Computed values

r2SCAN+D3(BJ)-ATM+SOC predicts that a neutral V_{Ti} center (site 2 of 3) in Ti5In2 (C2/m, No. 12) (titanium-rich, 28 atoms/cell) (remark: doubtful: it includes the strain energy of another functional's geometry) has a formation energy of 2.27 eV.
r²SCAN gives a neutral Si vacancy (site 3 of 5) in Ge5Si7 (P2) (48-atom cell, Ge-rich) a formation energy of 3.40 eV.
SevenNet-l3i5 (machine-learned potential) gives a neutral Y_{Pt} center (5-fold site) in Y2Pt3AgGe4 (P-4m2, No. 115) (30-atom simulation cell, with respect to the elemental phases) a formation energy of 1.92 eV.
r2SCAN+rVV10 predicts that a neutral V_{Sb} center (site 2 of 4) in Ge2Sb4STe7 (Cm, No. 8) (42-atom simulation cell, with respect to the elemental phases) (remark: doubtful: it includes the strain energy of another functional's geometry) has a formation energy of 1.24 eV.
r²SCAN predicts that a neutral Y-on-Sn antisite (8-fold site) in La2Y4Sn3O2 (I4/mmm) (33-atom cell, from the pure elements) has a formation energy of 6.17 eV.
MS-B86bl predicts that a neutral B_{i} center in MgSc2Sn (P4/mmm, No. 123) (32-atom simulation cell, with respect to the elemental phases) (remark: doubtful: it includes the strain energy of another functional's geometry) has a formation energy of 1.05 eV.
MACE-MPA-0 (machine-learned potential) predicts that a neutral V_{Mg} center in MgRuCo2C (P4/mmm, No. 123) (30-atom simulation cell, with respect to the elemental phases) has a formation energy of 2.57 eV.
MACE-MPA-0+D3(BJ) (machine-learned potential) gives a neutral Cs vacancy in beta-CsBiS2 (P21/c) (32-atom cell, from the pure elements) a formation energy of 2.93 eV.
SG4 predicts that a neutral In_{Sn} center (next to 3 Cu) in AuCuIn2Sn4 (P3m1, No. 156) (32-atom simulation cell, with respect to the elemental phases) (remark: doubtful: it includes the strain energy of another functional's geometry) has a formation energy of 0.10 eV.
SevenNet-0 (machine-learned potential) gives a neutral V_{Ag} center in La3Pt7Ag2 (C2/m, No. 12) (36-atom simulation cell, with respect to the elemental phases) a formation energy of -0.05 eV.
HSE06 gives a neutral V_{Ni} center (4-fold site) in CoNi5S8 (I-4m2, No. 119) (28-atom simulation cell, with respect to the elemental phases) (remark: doubtful: it includes the strain energy of another functional's geometry) a formation energy of 1.33 eV.
r²SCAN gives a neutral Li_{i} center in aluminium sulfide (R-3, No. 148) (aluminum-rich, 70 atoms/cell) a formation energy of -0.22 eV.